Computed values

4H-silicon carbide (P63mc, no. 186), Zn_Si defect, 4H crystal, h site of the Si sublattice, uncharged defects, spin 2S = 2, n_def = 1×10²⁰ cm⁻³, mean over all directions by HSE06 (partly with r²SCAN force constants) + T-matrix and Boltzmann transport (remark: the same calculation in r2SCAN missed its lab check; leaves out scattering by the defect's spin or reorientation; rough, as its electronic state depends on the k-points) → κph at room temperature for a 20 nm phonon-boundary scattering length 23.9 W/m·K, κph at room temperature for a 100 nm phonon-boundary scattering length 47.3 W/m·K, κph at room temperature for a 1000 nm phonon-boundary scattering length 77.5 W/m·K